At the r2SCAN level, Mo2S3 (P21/m) (remark: the magnetic order is undecided) shows a net moment of 0.03 μB per atom.
At the r2SCAN level, the (11-1) surface of CsSrSiO3(OH) (P21) shows a surface energy of 0.31 J/m².
According to r2SCAN, the (110) surface of KLi3PbO4 (P-1) has a surface energy of 0.61 J/m².
At the r2SCAN level, Y3PbC (yttrium lead carbide) (Pm-3m, cubic) shows an energy of formation of -0.72 eV per atom.
According to r²SCAN+D4, Hg3Cl2 (mercury chloride) (Fdd2, orthorhombic) has a net moment of 0.00 μB per atom.
At the r2SCAN level, intermetallic Ta5Ga3 (I4/mcm, tetragonal) shows a volume of 16.6 Å³ per atom.
According to r2SCAN, monoclinic Lu2O3 (C2/m) has a lattice thermal conductivity in its best direction at 300 K by the Boltzmann equation in r2SCAN of 6.14 W/(m K).
At the r2SCAN level, Na2Er2B2SeO10(100) (P2_1/c, monoclinic) shows a surface energy of 0.99 J/m².
According to r²SCAN+rVV10, InSb3Se6(0001) (R3m, rhombohedral) has a surface energy of 0.16 J/m².
According to r2SCAN, AgInSnS4 (silver indium tin sulfide) (Imma, orthorhombic) has a shear modulus of 24 GPa and a Young's modulus of 65 GPa.
According to r²SCAN+rVV10, with independent particles, ZrCoP (zirconium cobalt phosphide) (Pnma, orthorhombic) has a film's extinction coefficient k at 193 nm of 2.17 and a film's refractive index n at 193 nm of 2.29.
According to r²SCAN, from the optical spectrum, intermetallic Tm6Pd2Al (Immm, orthorhombic) has a plasma energy of the free electrons of 1.84 eV.
At the PBEsol level, Bi4As3Se (Pm, monoclinic) shows a bulk modulus of 52 GPa.
According to HSE06, with r²SCAN's spin-orbit correction, Mg3TeO6 (R-3, rhombohedral) (wavelength: 213, thickness: 1200, diameter: 40, bias: 3, gap: HSE06, bands: semilocal, electron mobility: 36) (remark: with an input set by hand) has a calculated band gap in the photodiode of 5.11 eV.
At the r²SCAN+rVV10 level, ScGaO3 (scandium gallium oxide) (P6_3cm, hexagonal) shows an energy of formation of -3.04 eV per atom.
According to ensemble Monte Carlo (on r²SCAN's valleys corrected by HSE06, with an input set by hand), HgBeTe2 (mercury beryllium telluride) (I-42d, tetragonal) (bands: hse06, direction: fastest, kelvin: 300, field: 100, length: 50, height: 0.078) (remark: with an input chosen by hand) has an electron mobility along the field by Monte Carlo of 370 cm²/(V s).